crystal; space group; system; method; formation energy [eV]
β-Ge3N4; P63/m; neutral H interstitial, 28-atom cell, N-rich; MACE-MPA-0 (machine-learned potential); -0.2
Sn2Si4C5Ge; Cm, No. 8; neutral C vacancy defect (site 4 of 5), 36-atom supercell, elemental reference states; r2SCAN; 1.5
tetragonal WSi2; I4/mmm; neutral Si vacancy, 27-atom cell, Si-rich; MACE-MPA-0 (machine-learned potential); 1.9
orthorhombic platinum monosilicide; -; neutral Si vacancy defect, 32-atom supercell, Si-rich conditions; PET-OMAD-S (machine-learned potential); 1.2